DFT results

O diffusion along the coincidence interface of Ir(111) with N-terminated wurtzite AlN(000-1), matched at 4:3 surface cells, rotated by 30°, AlN strained by 1% and 1% by DFT (r2SCAN) (remark: this method missed its lab check; an idealized interface; metastable, as the host can rebuild around the defect) => energy of the interstitial O above the most stable state of O there 0.00 eV
O diffusion along the coincidence interface of Rh(111) with N-terminated TiN(111), matched at 16:13 surface cells, rotated by 13.9°, TiN strained by -0.4% and -0.4% by DFT (PBEsol) (remark: the same calculation in r2SCAN missed its lab check; an idealized interface; metastable, as the host can rebuild around the defect) => energy of the interstitial O above the most stable state of O there 0.69 eV